Simulation summary

We ran PBEsol+U on Rb2Ba2FeNb3O12 [R3m] and found that its minimum principal strain per unit electric field along the polar axis is 12.4 pC/N, its highest piezoelectric coupling k² for thickness-shear vibration is 44.5 %, its largest thin-film transverse piezoelectric coefficient e31,f is 10.38 C/m² and its max. harvester FoM e31,f²/ε is 35.2 GPa.

We ran r2SCAN on LiCaAsO4 [P31c] and found that its minimum principal strain per unit electric field along the polar axis is -0.6 pC/N, its highest piezoelectric coupling k² for thickness-shear vibration is 5.3 %, its largest thin-film transverse piezoelectric coefficient e31,f is 0.56 C/m² and its max. harvester FoM e31,f²/ε is 3.4 GPa.

We ran r2SCAN on layered perovskite Ca2Nb2O7 [P21] and found that its minimum principal strain per unit electric field along the polar axis is -2.8 pC/N, its highest piezoelectric coupling k² for thickness-shear vibration is 1.8 % and its largest thin-film transverse piezoelectric coefficient e31,f is 0.87 C/m².

When κ-Ga2O3 [Pna21] is calculated with PBEsol, the minimum principal strain per unit electric field along the polar axis is -4.2 pC/N, the highest piezoelectric coupling k² for thickness-shear vibration is 8.0 %, the largest thin-film transverse piezoelectric coefficient e31,f is 0.91 C/m² and the max. harvester FoM e31,f²/ε is 4.6 GPa.

When Y2Ti2O7 [P21] is calculated with r2SCAN, the minimum principal strain per unit electric field along the polar axis is -2.2 pC/N, the highest piezoelectric coupling k² for thickness-shear vibration is 1.0 %, the largest thin-film transverse piezoelectric coefficient e31,f is 0.48 C/m² and the max. harvester FoM e31,f²/ε is 0.9 GPa.